First-principles data

| Formula | Symmetry | Theory | Cohesive energy by AFQMC [eV per atom] | Share of the cohesive energy that comes from correlation [%] | measured |
|---|---|---|---|---|---|
| α-MgCl2 | - | AFQMC on cohesion (with the RPA's size correction) | 3.649 | 25 | cohesive energy 245.69 kcal/mol (single crystal, 0 K) |
| chalcopyrite GaCuS2 | I-42d | AFQMC on cohesion (with the RPA's size correction) | 3.917 | 44 | - |